Formula  Space group  System  Functional  Result
ordered ZnSe0.8S0.2  #156  -  r2SCAN+SOC  undoped carriers of each sign (900 K) 2.6e+14 per cm³
LiSb3O8  #14  -  HSE06  electronic permittivity 3.80; refractive index 1.95; birefringence 0.084; reflectance below the gap 0.103; electronic polarisability 15.6 Å³ per formula unit
BaMnB2O5  #14  calculated at 300 K  r2SCAN+U  lattice thermal conductivity within one 100 nm grain (a) 1.8 W/(m K); lattice thermal conductivity within one 100 nm grain (b) 1.8 W/(m K); lattice thermal conductivity within one 100 nm grain (c) 1.8 W/(m K)
Ba2Nb5O9  P4/mmm  -  r²SCAN  mean linear thermal expansion (1000 K) 8.6 ppm/K; mean linear thermal expansion (1300 K) 8.7 ppm/K